Computed values

CePtSi2(0 0 1) (Cmcm) | r2SCAN | work function φ: 3.92 eV
gamma′-Cu3Al(1 0 2) | r2SCAN | work function φ: 4.77 eV